DFT results

1. TiAu2Ga (P63/mmc): r²SCAN+SOC volume 17.3 Å³ per atom
2. CuZn2AlSe4 (I-42m): DFT (PBEsol) lowest optical phonon at the zone centre (negative if imaginary) 65.29 cm⁻¹